Sr3TaN3 in Cmcm | PBEsol | heat of formation: -1.01 eV atom⁻¹
Pt₃Ni₃Zn₂ in Pmmm | PBEsol+DMFT | calculated band-gap energy: 0.00 eV
CaAu₂Sn₇ in I4/mmm | BLYP | N(E) within ~0.2 eV of E_F: 0.541 states/eV per atom
Al₇P₆Sb in Cm, uniaxial [010] strain of -0.75% | LDA | calculated minimum direct band gap: 0.459 eV
LuS₂ in C2/m | revM11 | calculated minimum direct band gap: 8.321 eV
RbSbV₂O₆ in I4̄2m, external pressure of 6 GPa | WC | N(E) within ~0.2 eV of E_F: 0.399 states/eV per atom | spin polarization near the Fermi level: 65.72 % | highest spin magnetic moment among all atomic sites: 0.953 μ_B
magnesium indium selenide in I4̄ | LAK | calculated band-gap energy: 2.09 eV
NiPtAl₁₂ in P1̄ | HSE06 | calculated band-gap energy: 0.00 eV
Sn4GeSi3 in P3m1 | r²SCAN | volume: 27.4 Å³ per atom
CaAl₂ in R3̄m, at the lattice parameters of CaSn₂ | SCAN | N(E) within ~0.2 eV of E_F: 0.935 states/eV per atom | mean carrier speed at the Fermi energy: 4.272 10⁵ m/s
K2Li2HfS4 in C2/m | PBEsol | Voigt–Reuss–Hill shear modulus: 25.19 GPa | Young's modulus (Voigt–Reuss–Hill average): 62.49 GPa | Hill-averaged Poisson ratio: 0.240 | longitudinal sound speed in the polycrystalline material: 4.559 km/s | transverse elastic wave velocity in the polycrystal: 2.666 km/s
Mn₂Ge in P6₃/mmc, ε_biax = +2.25% in the (0001) plane | PBEsol+DMFT | largest local d moment surviving at long times in the paramagnet: 2.818 μ_B | max. d-shell μ_inst: 3.150 μ_B
PbSnCd₂Se₄ in R3m | r²SCAN (remark: doubtful: the gap is so narrow that the bands may be inverted) | direction-averaged hole mass m_h (harmonic mean): 0.395 m₀
HfFePd₆ in P4/mmm, ε_biax = -2.4% in the (001) plane | rMS-RPBEl | N(E) within ~0.2 eV of E_F: 0.440 states/eV per atom | spin polarization near the Fermi level: -11.93 % | highest spin magnetic moment among all atomic sites: 3.465 μ_B
Hf₂OF₅ in Immm | PBEsol (remark: doubtful: two programs disagree under PBEsol) | heat of formation: -3.41 eV atom⁻¹
Zn₆SSe₂Te₃ in Pmm2 | PBEsol | m_e*: 0.10 m₀
GaAl₅P₄As₂ in Cm, ε_biax = -1% in the (001) plane | r²SCAN+rVV10 | direction-averaged hole mass m_h (harmonic mean): 0.383 m₀
SrCd₂Cl₆ in C2/m | PBEsol | heat of formation: -1.55 eV atom⁻¹
Mn₂Co₃Si in Cmmm, ε_biax = -1.5% in the (001) plane | PBEsol | volume: 10.8 Å³ per atom
InLaAu₂Zn₂ in C2/m | PBEsol (remark: doubtful: it relaxed to a cell whose proportions differ from the given one's by over 8%; without LO-TO splitting) | highest Γ-point phonon frequency: 173 cm-1
BeZn₄Te₅ in I4̄ | v2-sregTM | m_e*: 0.14 m₀
AlTaNi₂ in P4/mmm | r²SCAN+rVV10 | N(E) within ~0.2 eV of E_F: 0.630 states/eV per atom | mean carrier speed at the Fermi energy: 5.091 10⁵ m/s
HfTiAs in P-62m | r²SCAN | N(E) within ~0.2 eV of E_F: 0.945 states/eV per atom
MgSnSb2 in I-42d | PET-OMAD-S (machine-learned potential) | lowest optical phonon frequency at Γ (imaginary shown as negative): 50.22 cm-1